Calculations on N2NbTa [P-6m2] with PBE yield a density of states N(E) averaged over approximately EF ± 0.2 eV of 0.194 states/eV per atom, an average Fermi velocity of 4.301 10⁵ m/s, a GH of 204.8 GPa, a Hill-averaged Young's modulus of 508.1 GPa, an elastic stiffness c11 of 606.8 GPa and an elastic stiffness c12 of 213.9 GPa.
Calculations on GeSiCSn [P3m1] with rev-vdW-DF2 yield a density of states N(E) averaged over approximately EF ± 0.2 eV of 0.179 states/eV per atom.
With LDA, we obtain for AsCoINi [P3m1] (in the CoNiPI lattice) a density of states N(E) averaged over approximately EF ± 0.2 eV of 0.993 states/eV per atom and an average Fermi velocity of 2.745 10⁵ m/s.
Calculations on rock-salt InN [Fm-3m] (at 6 GPa) with PBE yield a density of states N(E) averaged over approximately EF ± 0.2 eV of 0.012 states/eV per atom.
Calculations on ZrSnAs2I2 [P2/m] (+2% biaxial strain in the (100) plane) with LDA yield a density of states N(E) averaged over approximately EF ± 0.2 eV of 0.609 states/eV per atom.
Calculations on AsBiGaIn [Pmm2] with PBE+D3(BJ) (remark: doubtful) yield a density of states N(E) averaged over approximately EF ± 0.2 eV of 0.070 states/eV per atom.
Calculations on OsIrTe4 [P2/m] with r2SCAN yield a density of states N(E) averaged over approximately EF ± 0.2 eV of 0.827 states/eV per atom.
With PBE, we obtain for CoFeGeV [F-43m] (uniaxial strain ε = -1.5% along [111]) a density of states N(E) averaged over approximately EF ± 0.2 eV of 0.501 states/eV per atom, an average Fermi velocity of 1.928 10⁵ m/s, a spin polarization near EF of 83.38 %, a maximum spin magnetic moment on a single atom of 1.077 Bohr magnetons, an E(ε) − E(0) of 2.594 meV/atom and a uniaxial stress σ (positive in tension) of -4.517 GPa.
Calculations on Ga4S3Te3 [Cm] with PBE+D3(BJ) (remark: doubtful) yield a density of states N(E) averaged over approximately EF ± 0.2 eV of 0.049 states/eV per atom.
Calculations on Ag2La [P6/mmm] (in the LaZn2 lattice) with PBEsol yield a density of states N(E) averaged over approximately EF ± 0.2 eV of 0.805 states/eV per atom and an average Fermi velocity of 4.271 10⁵ m/s.
With PBE, we obtain for AlCZr2 MAX phase a density of states N(E) averaged over approximately EF ± 0.2 eV of 0.327 states/eV per atom.
Calculations on CuGe2SnO5 [P3m1] with rev-vdW-DF2 yield a density of states N(E) averaged over approximately EF ± 0.2 eV of 0.246 states/eV per atom, a spin polarization near EF of -32.21 % and a maximum spin magnetic moment on a single atom of 0.132 Bohr magnetons.
With vdW-DF-cx, we obtain for MoSe4Ta [P2/m] a density of states N(E) averaged over approximately EF ± 0.2 eV of 0.532 states/eV per atom.
Calculations on MoNiTaW [F-43m] with PW91 yield a density of states N(E) averaged over approximately EF ± 0.2 eV of 1.150 states/eV per atom and an average Fermi velocity of 2.750 10⁵ m/s.
Calculations on Fe2Mn3Ni5 [P4/mmm] with PBE yield a density of states N(E) averaged over approximately EF ± 0.2 eV of 0.927 states/eV per atom, a spin polarization near EF of -64.10 % and a maximum spin magnetic moment on a single atom of 3.481 Bohr magnetons.
With PBE, we obtain for Heusler Co2MnSi (+2.25% [110]/[001] shear strain) a density of states N(E) averaged over approximately EF ± 0.2 eV of 0.293 states/eV per atom, an average Fermi velocity of 5.316 10⁵ m/s, a spin polarization near EF of 99.38 % and a maximum spin magnetic moment on a single atom of 2.843 Bohr magnetons. Experiment gives unstrained Co2MnSi (L21, Fm-3m) an ordered moment of 3.6 μB (for Mn).
Calculations on AgCu4Ni [Pm] with LDA yield a density of states N(E) averaged over approximately EF ± 0.2 eV of 0.383 states/eV per atom.
Calculations on Ag3Sb [Pm-3m] (at 20 GPa) with PW91 yield a density of states N(E) averaged over approximately EF ± 0.2 eV of 0.263 states/eV per atom.
Calculations on CoW [P-6m2] (in the WRu lattice) with PBEsol yield a density of states N(E) averaged over approximately EF ± 0.2 eV of 1.033 states/eV per atom, an average Fermi velocity of 3.472 10⁵ m/s, a spin polarization near EF of -14.81 %, a GH of 28.92 GPa, a Hill-averaged Young's modulus of 82.06 GPa and an elastic stiffness c11 of 243.6 GPa.
Calculations on MoN2V [P-3m1] (-1.2% isotropic strain within the (0001) plane) with PBEsol yield a density of states N(E) averaged over approximately EF ± 0.2 eV of 0.459 states/eV per atom, an average Fermi velocity of 5.051 10⁵ m/s, an E(ε) − E(0) of 6.403 meV/atom and an average of the two in-plane principal stresses (tension taken as positive) of -9.420 GPa.
With PBEsol, we obtain for Ge6WZr2 [C222] (+1.5% [100]/[010] shear strain) a density of states N(E) averaged over approximately EF ± 0.2 eV of 0.272 states/eV per atom, an E(ε) − E(0) of 1.212 meV/atom and a τ of 1.615 GPa.
Calculations on BrNRe [P-6m2] with PBE yield a density of states N(E) averaged over approximately EF ± 0.2 eV of 0.645 states/eV per atom.
Calculations on FeMn [P4/mmm] ((100)-plane biaxial strain: -4.5%, cell clamped out of plane) with r2SCAN (remark: doubtful) yield a density of states N(E) averaged over approximately EF ± 0.2 eV of 1.254 states/eV per atom and an average Fermi velocity of 3.688 10⁵ m/s.
With PBEsol, we obtain for GeSiTi2 [Pmmm] (+0.75% isotropic strain within the (001) plane) a density of states N(E) averaged over approximately EF ± 0.2 eV of 0.572 states/eV per atom and an average of the two in-plane principal stresses (tension taken as positive) of 1.817 GPa.